Simulation summary

formula & case & method & remark & average P nearest-neighbor distance [Å] & shortest bond length around P [Å] & largest first-shell P–neighbor separation [Å] & P off-center displacement [Å] & mean NN distance dNN of the replaced atom (undoped host) [Å] \\
\hline
P-doped InGaZnO4 (R3m, 11.1% of Ga sites substituted, 1.4×10²¹ cm⁻³) & separate Ga and Zn layers, neutral dopants (periodic supercell), pristine r2SCAN lattice, site symmetry Cs & DFT (r2SCAN) & not checked against measurements; the cell's shape limits the site symmetry; another form is close in energy, and other methods may prefer it & 1.678 & 1.610 & 1.823 & 0.04 & 1.932 \\